Calculated properties

Within r2SCAN meta-GGA, orthorhombic WMo$_2$VS$_8$ (space group Imm2) (sheared by +0.75% between the [001] and [010] axes) is found to have a density of states within about 0.4 eV of the Fermi energy of 0.216 states/eV per atom.